Simulation summary

When a regular Ge-Ge bond near the interface of GeO<sub>2</sub> on Ge(001) after nitridation of the GeO<sub>2</sub>, with 2 F atoms added (distance from interface 2 into the Ge: 1.1 Å) is calculated with TASK (remark: one site in one model; a metastable level in HSE06; includes a wider rearrangement of the stack; the same calculation in HSE06 missed its lab check), the Fermi energy relative to the Ge VBM at which charge states +2 and +1 are equally stable is 0.26 eV.